Computed values

We ran rev-vdW-DF2 on the band of the rock of CH3 bonded to C (mixed with the rock of CH2 bonded to C and N; the 4th highest in wavenumber of 7 such; 3 modes per cell) at the reacting site after the step O-H* + Hf(NEt2)4 → O-Hf(NEt2)3* + HNEt2 on α-cristobalite SiO₂(101) surface with 4.9 single silanol groups per nm² (1.6 nm² surface cell) (remark: such values missed their lab check in r2SCAN+rVV10; the product may have lower forms) and found that its intensity-weighted average harmonic wavenumber is 760 cm-1.